crystal, symmetry, system, functional, E_surf [J/m^2]
GaBN₂(11-20) slab, R3m, film 5.8 angstroms in thickness, DFT-PBEsol, 0.49